Q: What does DD-r2SCAN give for a nearest-neighbor V(Si)–H(i) pair in 4H-SiC (Si_k site, net magnetic moment 1 μB when the charge is -2 and 0 μB when it is -3) (remark: such values missed their lab check)?
A: The emission width at 0 K (hole capture at charge -3) is 0.39 eV.